First-principles data

Task: estimate the DFT-PBEsol result for W substituting for Hf (next to 6 C) in HfZrCN (P3m1) (substituted fraction x = 1/8).
Answer: mean density of states in a window of roughly ±0.4 eV centred on E_F 0.279 states/eV per atom

Q: What does mTASK give for a neutral F vacancy in LiF2H (P6_3/mmc) (32-site supercell)?
A: The cell spin magnetic moment is 1 μ_B and the largest on-site spin moment is 0.384 μ_B.

Q: What does DFT-r2SCAN give for a sheet of 1T-NbTe2 (1L nanosheet) (remark: doubtful: it includes the strain energy of another functional's geometry)?
A: The heat of formation is -0.48 eV atom⁻¹.

Q: What does DFT-PBEsol give for CaZrN2 (Imma)?
A: The volume is 12.8 A^3/atom.

Q: What does DFT-r2SCAN give for La8Al2Ge (010) (C2/m) (7.8 Å thick layer)?
A: The ⟨d_NN⟩ is 3.133 Å, the film thickness measured between the outermost atomic centers is 5.611 Å and the shortest interatomic distance is 3.003 Å.

Task: estimate the optB88-vdW result for a neutral Pb antisite on the Tl site in Tl2PbHfSe4 (C2/c) (32-site supercell) (remark: doubtful: the moment doesn't fit the electron count, so bands are partly filled on this k-mesh).
Answer: cell spin magnetic moment 0.653 μ_B and largest on-site spin moment 0.258 μ_B

Q: What does r²SCAN+rVV10 give for Ta6W2SeSTe14 (Pm)?
A: The volume is 26.2 A^3/atom.

Task: estimate the SOGGA result for a neutral Te vacancy in AuAsTe (Pnma) (24-atom supercell, elemental reference states) (remark: doubtful: it includes the strain energy of another functional's geometry).
Answer: formation energy 1.57 eV

Q: What does DFT-PBEsol give for Y2Pt2In3 (C2/m)?
A: The elastic-constant Debye temperature T_D is 219.6 K.

Q: What does DFT-HSE06 give for the (010) surface of ScInZnSe3 (P21/m) (3.9 Å film)?
A: The calculated lowest direct band-gap energy E_dir is 2.834 eV.

Q: What does DFT-r2SCAN give for Hf3ZrC3N (Cm)?
A: The lattice constant a is 5.676 Å, the b-axis length is 3.277 Å and the c-axis length is 21.47 Å.

Task: estimate the MACE-MPA-0 (machine-learned potential) result for WCo7Rh (Imm2).
Answer: volume 11.7 A^3/atom

Q: What does MS-B86bl give for Te substituting for Se (site 1 of 2) in Y8C3NSe4 (R-3m) (1 in 8)?
A: The mean density of states in a window of roughly ±0.4 eV centred on E_F is 0.172 states/eV per atom.

Q: What does MACE-MPA-0 (machine-learned potential) give for TiMoN (I4_1md)?
A: The bulk modulus B_0 is 235 GPa.

Q: What does HLE17 give for BaAgSbSe3 (010) (P2_1/m) (8.5 Å thick layer)?
A: The CBM depth below vacuum is 4.12 eV.

Q: What does SevenNet-l3i5 (machine-learned potential) give for Sb4As2SeS2 (C2/m) (remark: doubtful: it relaxed to a cell whose proportions differ from the given one's by over 8%)?
A: The Hill shear modulus is 10.00 GPa, the VRH-averaged elastic modulus E is 25.54 GPa, the frequency of the highest optical mode at Γ in the computed cell is 235.7 cm^-1, the E_mix (ref. Sb4As2Se3 and Sb4As2S3, both C2/m) is 0.798 meV/atom, the Hill-averaged Poisson ratio is 0.277 and the polycrystalline longitudinal elastic wave velocity v_l is 2.587 km s⁻¹.